Simulation summary

Crystal & System & Method & Remark & log10 of the relative uptake rate on Ru(0001) versus HfO₂ at 150 °C \\
\hline
clean Ru(0001) vs. amorphous HfO₂ with 6.7 OH/nm² & initial uptake of HfCl4 after the inhibitor benzaldehyde (100 Pa; a layer with a one-molecule gap in each cell wherever it stays), precursor at 10 Pa & transition-state theory on rev-vdW-DF2//r2SCAN+rVV10 (no better than guessing on published processes) & this method missed its lab check on sticking probabilities; first steps on ideal surfaces, not a film's selectivity; one patch of a glass that a learned potential made; this approach missed its lab check on selectivity; uptake on HfO2 may be too high; uptake on Ru(0001) may be too high & -0.4 \\